Crystal; Case; Theory; Remark; Calculated HOMO–LUMO gap of the thin slab before the step, including surface states [eV]
(0001) surface of β-Si3N4 terminated by NH2 (6.0 nm⁻²) and NH (6.0 nm⁻²); "etch step (*N)TiF3 + H2O(g) → *NH + TiF3(OH)(g) (H2O breaking the last Ti-N back bond; once the site has reacted with 2 HF; Ti in place of the reacting Si atom; the site also has a dative bond to *NH; the site also has a dative bond to *NH2), cell area 1.50 nm²"; r2SCAN+rVV10; the reference surface relaxed to a lower form; 2.41